DFT results

According to TASK, a Ga vacancy near the interface of Al2O3 on GaN(0001) (6.1 Å into the GaN from interface 1, the Ga face, (0001), of GaN against Al2O3, at a site bonded to 4 N) (remark: one site in one model; a broken-symmetry spin state; the same calculation in HSE06 missed its lab check) has an effective correlation energy U (charge 0) of 0.90 eV.

At the DFT-r2SCAN level, antipolar orthorhombic (Pbca) ZrO2 with Pb on 6.25% of the cation sites and compensating vacancies on 3.12% of the O sites (stress-free, one quasi-random Zr30Pb2O62 cell) (remark: not checked against measurements) shows a calculated band gap (counting any defect levels) of 3.28 eV.

According to r2SCAN+rVV10, wurtzite AlN with Sc on 27.1% of the cation sites (stress-free, one quasi-random Al35Sc13N48 cell, uniform polarization reversal through the layered hexagonal structure) has a volume per cation site (at the transition state) of 21.54 Å³, a c/a ratio (at the transition state) of 1.295 and a calculated band gap (at the transition state) of 2.30 eV.

At the detailed balance with unit sticking on rev-vdW-DF2 level, Si3H8/PtSi(011), Si-terminated, axes b < a < c (remark: this method missed its lab check on binding energies) shows a log10 of the desorption rate constant in s⁻¹ (200 °C) of 11.8, a log10 of the desorption rate constant in s⁻¹ (300 °C) of 12.5 and a log10 of the desorption rate constant in s⁻¹ (400 °C) of 13.0.

At the RPBE//rev-vdW-DF2 level, CH2CHCH2/IrSi(011), Si-terminated, axes b < a < c (remark: the same calculation in rev-vdW-DF2 missed its lab check) shows a formation energy (against CH4(g) and H2(g)) of 2.93 eV.

According to r2SCAN on PBEsol geometries, a-Ru54Ta36N10 (melt-and-quench method) (remark: a learned potential made the glass) has a density of states at the Fermi level of 0.68 states/(eV atom).

According to scalar-relativistic ωB97M-V, a free pair of neutral cobalt and antimony atoms (lowest electronic state found, head-on collision, vs. center-of-mass energy) (remark: not checked against measurements) has a distance of closest approach (at 1000 eV) of 0.619 Å and a distance of closest approach (at 3000 eV) of 0.446 Å.

According to DFT-PBEsol, a single Pt adatom on monolayer h-BN (unreacted with the surface) (remark: the same calculation in r2SCAN+rVV10 missed its lab check; the program warned about an electronic state) has a binding energy against the free atom (positive if bound) of 2.10 eV.

At the DFT-r2SCAN level, Sn on S's site in zinc-blende CdS [F-43m] shows a Bader charge of the Sn atom (defect charge +4) of 1.00 e, a Bader charge of the Sn atom (defect charge 0) of -0.12 e and a Bader charge of the Sn atom (defect charge -1) of -0.23 e.

At the r2SCAN+rVV10 level, the coherent Os/TaC(100) film-substrate system, with Os strained to the bare substrate shows a biaxial misfit strain (positive if stretched) (against bcc (100) at the same volume per atom) of 3.9 %.

According to LDA on r2SCAN+rVV10 geometries, c-CeO2(111) (fluorite, Fm-3m, free-standing slab, 6 cation layers) (pristine surface) (remark: not checked against measurements) has a surface energy (mean of both faces) of 1.02 J/m2, an energy relative to the bulk cubic (fluorite, Fm-3m) phase of 270.4 meV per cation and a magnitude of the difference between its faces' vacuum levels of 0.00 eV.

At the RPBE level, F_1 on Mo(110) (remark: the same calculation in r2SCAN+rVV10 missed its lab check on barriers) shows a hopping diffusion barrier in the easiest direction of 0.006 eV and a hopping diffusion barrier in the second easiest direction of 0.276 eV.

According to HSE06 on r2SCAN geometries, an In atom (neighbours O at 2.13, 2.24, 2.25, 2.33 and 2.35 Å; H at 1.85 Å; nearest metal Ga at 3.10 Å; 1.85 Å from the defect) at an O vacancy holding one H (charge +1; as H on metal; the missing O was bonded to 3 In; nearest metals In at 1.9 Å, In at 2.2 Å, In at 2.3 Å, Ga at 2.9 Å and Ga at 3.5 Å) in amorphous InGaZnO4 (cooled at 3 K/ps) (remark: such values missed their lab check, which had only other elements; a learned potential made the glass) has a quadrupole coupling C_Q of ¹¹⁵In of -235 MHz and a field-gradient asymmetry η of 0.80.

At the rev-vdW-DF2//r2SCAN+rVV10 level, MoCl5 adsorbed on a full inhibitor layer of acetylacetone (enol) (bound by Hacac → C5H7O2* + ½ H2; 2.7 per nm²) on clean Co(0001) (in-plane cell area 1.47 nm²) (remark: not checked against measurements; the adsorbed precursor is ionized, so this holds only at about one per cell; the inhibitors move aside, over an unknown barrier) shows a molecular adsorption energy (negative if bound) of -1.18 eV.

At the ωB97X-D3(BJ) level, gaseous FNO⁺ (doublet, in loosely held pieces, cation of: nitrosyl fluoride) shows a zero-point energy of 0.172 eV.

At the a collision-limit estimate on ωB97M-V//PBE0-D3(BJ) level, the gas-phase reaction CuBr2 → CuBr + Br (remark: not checked against measurements) shows a log10 of an upper bound on the high-pressure rate constant in s⁻¹ (200 °C) of -4.6, a log10 of an upper bound on the high-pressure rate constant in s⁻¹ (300 °C) of -1.0 and a log10 of an upper bound on the high-pressure rate constant in s⁻¹ (400 °C) of 1.6.